Computed values

Calculations on Co3GaMn2 (Cmmm, #65) with HISS (remark: doubtful: it relaxed to a cell whose proportions differ from the given one's by over 8%) yield a mean atomic volume of 14 A^3/atom.

Calculations on AlLaMgPd2 (I-4m2, #119) with DFT-PBEsol (remark: without LO-TO splitting) yield a maximum zone-center phonon frequency (no LO-TO splitting) of 311 cm⁻¹.